Formula, Symmetry, Case, Theory, Remark, Result
Sb0.255In0.745P, F-43m, randomly substituted solid solution, r²SCAN+rVV10, "The cell didn't keep the structure that is given, since its atoms moved up to 1.5 Å from their sites, so its values are those of a distorted form", heat of formation -0.11 eV/atom
Cu2SiTe3, Cc, "interstitial Te, in the growth that favours it most", r²SCAN+rVV10 with HSE06 band edges, further charges may be stable, ΔEf(q = 0) with the Fermi energy at the VBM 2.60 eV; ΔEf(q = -2) with the Fermi energy at the VBM 4.12 eV
Sc2S2BrCl, Pmm2, -, r²SCAN+rVV10, -, energy per unit area required to peel a layer from the bulk 14.0 meV Å⁻²; E_exfol/atom 44 meV atom⁻¹; vacuum potential jump across the isolated layer 0.05 eV; monolayer thickness t (top to bottom atomic plane) 5.66 Å
Ba5P9(010), Fdd2, Ba termination above 2 P, r²SCAN+rVV10, -, work function Φ 2.35 eV
Ag2Ta4O11, R-3c, "Ni on the Ta site (Ni_Ta), 6b site (0, 0, 0), in equilibrium with the compound's decomposition products", r²SCAN with HSE06 band edges, -, formation energy for EF in the middle of the band gap 0.73 eV
InGa3Sb4(110), P-43m, "InGaSb2 termination above Ga2Sb2, from the bulk band edges", r²SCAN+rVV10, -, conduction band minimum below the vacuum level 4.43 eV
MgGeN2, Cm, "Ge on Mg's site, site 2a at 0 0 0, in equilibrium with the phases into which the crystal would decompose", r²SCAN with HSE06 band edges, further charges may be stable, ΔEf(q = +2) with the Fermi energy at the VBM -1.73 eV
baddeleyite-type HfO2, -, Al–Sn complex (Al_Hf–Sn_Hf), DFT-HSE06, the host may rearrange around Al_Hf–Sn_Hf(+1), (+/0) thermodynamic transition level above the valence band edge 0.57 eV; (+/0) thermodynamic transition level below the conduction band edge 5.12 eV
TiFeRuSi, F-43m, "Al on the Si site (Al_Si), in the growth limit that most favours this defect", r²SCAN with HSE06 band edges, -, ΔEf(q = 0) with the Fermi energy at the VBM 0.23 eV; ΔEf(q = -1) with the Fermi energy at the VBM 0.23 eV
AgZnInTe3, Cm, "(010) surface, ending in AgZnInTe3 over AgZnInTe3", r²SCAN+rVV10, -, tensile surface stress τ averaged over in-plane directions 0.4 N/m
MgZnSe2, R3m, "N on Se's site, site 3a at 0 0 0.62", r²SCAN+rVV10 with HSE06 band edges, further charges may be stable, free-to-bound emission linewidth at 300 K (electron capture in charge state 0) 0.42 eV
Ta4C3N(210), Pm-3m, Ta2CN termination above Ta2C2, DFT-r2SCAN, -, work function Φ 3.55 eV
Ta4MoFe(001), P4/mmm, Ta termination above Mo, DFT-r2SCAN, -, work function Φ 4.06 eV
PdSn4, Ccce, "(010) surface, ending in 2 Sn over Pd", DFT-r2SCAN, -, surface energy γ 0.42 J/m^2
chalcopyrite InAlAs2, I-42d, "As antisite on the Al site (As_Al), in the growth limit that most favours this defect", r²SCAN+rVV10 with HSE06 band edges, -, ΔEf(q = +2) with the Fermi energy at the VBM 0.06 eV; ΔEf(q = +1) with the Fermi energy at the VBM 0.59 eV; ΔEf(q = 0) with the Fermi energy at the VBM 1.55 eV; ΔEf(q = -1) with the Fermi energy at the VBM 3.41 eV; ΔEf(q = -2) with the Fermi energy at the VBM 5.51 eV
Ti2V2O7, P1, randomly substituted solid solution, r²SCAN+U, -, site-averaged size of the atomic-sphere spin moment on titanium 0.06 Bohr magnetons; site-averaged size of the atomic-sphere spin moment on vanadium 1.49 Bohr magnetons
Zr(PO4)F, C2/c, O antisite on the F site (O_F), r²SCAN with HSE06 band edges, further charges may be stable, no. of unpaired electrons for defect charge 0 1; no. of unpaired electrons for defect charge -1 0.00
sinoite (Si2ON2), -, B on the Si site (B_Si), DD-RSH-CAM, further charges may be stable, (+/0) thermodynamic transition level above the valence band edge 1.29 eV; (+/0) thermodynamic transition level below the conduction band edge 6.85 eV; (0/-) thermodynamic transition level above the valence band edge 2.25 eV; (0/-) thermodynamic transition level below the conduction band edge 5.89 eV
bixbyite Sc2O3, -, N–N complex (N_O–N_O), DFT-HSE06, -, (3+/2+) thermodynamic transition level above the valence band edge 1.77 eV; (3+/2+) thermodynamic transition level below the conduction band edge 3.92 eV; (2+/+) thermodynamic transition level above the valence band edge 2.76 eV; (2+/+) thermodynamic transition level below the conduction band edge 2.93 eV; (+/2-) thermodynamic transition level above the valence band edge 3.17 eV; (+/2-) thermodynamic transition level below the conduction band edge 2.53 eV
TaON, C2/m, -, DFT-r2SCAN, -, heat of formation -2.14 eV/atom
rhombohedral double perovskite Ba2BiSbO6, -, "Sn on the Bi site (Sn_Bi), in the growth limit that most favours this defect", r²SCAN with HSE06 band edges, -, ΔEf(q = +1) with the Fermi energy at the VBM -1.14 eV; ΔEf(q = 0) with the Fermi energy at the VBM 1.33 eV; ΔEf(q = -1) with the Fermi energy at the VBM 3.33 eV
NaCuTiS3, Pnma, "interstitial H, in the growth that favours it most", r²SCAN with HSE06 band edges, further charges may be stable, formation energy for EF in the middle of the band gap 1.15 eV
HgCd3Te4, I-42m, -, r²SCAN+rVV10, -, distance to the convex hull 3 meV atom⁻¹; cohesive energy (E_coh) 2.27 eV/atom; crystallographic density Dx 6.28 g/cm³; ΔEf with SOC -0.423 eV/atom
Sr4PtZr3O12(010), P-1, "O termination above O and Sr2PtZrO2, from the bulk band edges", DFT-r2SCAN, -, conduction band minimum below the vacuum level 3.40 eV